{"formula": "tetragonal Ti2PdAu3", "sg": "P4mm", "xc": "DFT (r2SCAN)", "mass per unit volume [g/cm3]": 13.41, "avg. NN distance r_NN [Å]": 2.759, "a-axis length [Å]": 3.400, "c-axis lattice parameter [Å]": 8.497, "average distance from the Ti site to its 10 nearest neighbors [Å]": 2.793}
{"formula": "trigonal Hf3CN2", "sg": "P-3m1", "xc": "DFT (LDA)", "density of electronic states g(E) within roughly 0.2 eV on either side of the Fermi level [states/eV per atom]": 0.265}